Calculated properties

Task: estimate the PBEsol with the coupling to phonons result for Sc2SbO (space group Pmmn) (remark: relaxed again into space group P4/nmm).
Answer: Sommerfeld constant γ 4.93 mJ/(mol K²)

Task: estimate the PBEsol with the coupling to phonons result for YPt2In (space group P63/mmc).
Answer: Sommerfeld constant γ 8.25 mJ/(mol K²)